Calculations on monoclinic Al2 Ga1 In1 P1 Sb3 (#8) with HSE06 hybrid DFT yield a directional harmonic mean hole mass ⟨1/m_h*⟩⁻¹ of 0.172 m₀ and an InGa3PSb3–InAl3PSb3 mixing energy (R3m endmembers as reference) of 1.513 meV/atom.
With r2SCAN meta-GGA, we obtain for Ra2BaSr3Se6 (Cm) a directional harmonic mean hole mass ⟨1/m_h*⟩⁻¹ of 0.502 m₀, a Γ-point frequency of the computational cell's topmost phonon branch of 172.0 1/cm and a RaSr2Se3–RaBa2Se3 mixing energy (P-3m1 endmembers as reference) of 5.866 meV/atom.
With DFT (PBEsol), we obtain for orthorhombic Ag1 As1 Cs1 K1 (#40) a directional harmonic mean hole mass ⟨1/m_h*⟩⁻¹ of 2.166 m₀, a G_Hill of 7.64 GPa, a VRH Young's modulus of 20.33 GPa, a Γ-point frequency of the computational cell's topmost phonon branch of 223.3 1/cm, a Cs2AgAs–K2AgAs mixing energy (Cmcm endmembers as reference) of 19.58 meV/atom and a Poisson's ratio from the Hill-averaged bulk and shear moduli of 0.330.
With r2SCAN meta-GGA, we obtain for tetragonal O8 Sb1 V1 Y2 (#119) a directional harmonic mean hole mass ⟨1/m_h*⟩⁻¹ of 4.164 m₀.
With PBEsol+D3(BJ), we obtain for tetragonal Al1 Cl5 Cs2 (#123) (remark: doubtful) a directional harmonic mean hole mass ⟨1/m_h*⟩⁻¹ of 1.317 m₀.
Calculations on Mg2Al3GaO8 (Cm) with r2SCAN meta-GGA (remark: doubtful) yield a directional harmonic mean hole mass ⟨1/m_h*⟩⁻¹ of 1.347 m₀.
With rVV10, we obtain for rhombohedral As1 I1 Mg1 Sr1 (#166) a directional harmonic mean hole mass ⟨1/m_h*⟩⁻¹ of 0.464 m₀, a G_Hill of 14.91 GPa, a VRH Young's modulus of 37.66 GPa, an elastic stiffness coefficient c11 of 58.49 GPa and an elastic stiffness coefficient c12 of 17.77 GPa.
Calculations on orthorhombic Ca1 Te3 (#41) with mTASK yield a directional harmonic mean hole mass ⟨1/m_h*⟩⁻¹ of 0.838 m₀.
With DFT (PBEsol), we obtain for tetragonal ordered Cd0.2Mg0.8O (#119) (remark: doubtful) a directional harmonic mean hole mass ⟨1/m_h*⟩⁻¹ of 1.438 m₀.
Calculations on LiAl2S3I (Cm) with r2SCAN meta-GGA (remark: doubtful) yield a directional harmonic mean hole mass ⟨1/m_h*⟩⁻¹ of 0.748 m₀.
Calculations on orthorhombic Al1 Ba2 In1 O5 (#42) with HLE16 (remark: doubtful) yield a directional harmonic mean hole mass ⟨1/m_h*⟩⁻¹ of 2.906 m₀.
With DFT-LDA, we obtain for trigonal Ca2 Se3 Sr1 (#164) a directional harmonic mean hole mass ⟨1/m_h*⟩⁻¹ of 0.364 m₀.
Calculations on rhombohedral Al1 In1 O3 (#160) with WC (remark: doubtful) yield a directional harmonic mean hole mass ⟨1/m_h*⟩⁻¹ of 1.492 m₀.
Calculations on rhombohedral Cl1 Cs1 F6 (#148) with DFT-LDA yield a directional harmonic mean hole mass ⟨1/m_h*⟩⁻¹ of 3.039 m₀.
Calculations on monoclinic Cd2 O4 Sn1 (#12) with DFT (PBEsol) yield a directional harmonic mean hole mass ⟨1/m_h*⟩⁻¹ of 1.351 m₀.
With TASK, we obtain for tetragonal ordered Li0.5Na0.5Cl (#122) a directional harmonic mean hole mass ⟨1/m_h*⟩⁻¹ of 2.344 m₀.